Crystal	System	Functional	Remark	Result
monoclinic (P21/c) Hf0.5Zr0.5O2 with Lu on 6.25% of the cation sites and compensating vacancies on 1.56% of the O sites	clamped to the polar phase's (111) plane at 0% biaxial strain, in its own lowest orientation, one quasi-random Hf15Zr15Lu2O63 cell	r2SCAN+rVV10	the monoclinic phase is strongly distorted	average dynamical charge of Lu, Born (transverse) 3.84 e; average dynamical charge of Hf, Born (transverse) 5.20 e; average dynamical charge of Zr, Born (transverse) 5.28 e; average dynamical charge of O, Born (transverse) -2.62 e
tetragonal (P42/nmc) ZrO2 with Lu on 6.25% of the cation sites and compensating vacancies on 1.56% of the O sites	clamped to the polar phase's (111) plane at 0% biaxial strain, in its own lowest orientation, one quasi-random Zr30Lu2O63 cell	r2SCAN+rVV10	-	average dynamical charge of Lu, Born (transverse) 3.96 e; average dynamical charge of Zr, Born (transverse) 5.41 e; average dynamical charge of O, Born (transverse) -2.70 e
tetragonal (P42/nmc) HfO2 with Lu on 6.25% of the cation sites and Nb on 6.25% of the cation sites	stress-free, one quasi-random Hf28Lu2Nb2O64 cell	r2SCAN+rVV10	the tetragonal cell is distorted, and is tetragonal only on average; the cell is held, and may deform if free	average dynamical charge of Lu, Born (transverse) 3.95 e; average dynamical charge of Hf, Born (transverse) 5.29 e; average dynamical charge of Nb, Born (transverse) 6.01 e; average dynamical charge of O, Born (transverse) -2.62 e